V_O + N near the interface of a-HfO2 on a-InGaZn4O7, within non-crystalline InGaZn4O7, 0.9 Å from interface no. 2 by HSE06 (remark: one site in one model; the defect moves or rebonds away from this site; includes a wider rearrangement of the stack; this method missed its lab check) => transition level above valence band of amorphous InGaZn4O7 (+5/+4) 1.25 eV
N_O near the a-Al2O3/a-InGaZn4O7 interface, 0.3 Å from interface 1 in a-Al2O3, coordinated by 1 Al, 1 Ga and 2 Zn by TASK (remark: one site in one model; one charge is only metastable; the glass itself may hold the carrier; includes a wider rearrangement of the stack; not converged with the cell's size; the same calculation in HSE06 missed its lab check) => transition level above valence band of amorphous InGaZn4O7 (+3/+2) -0.13 eV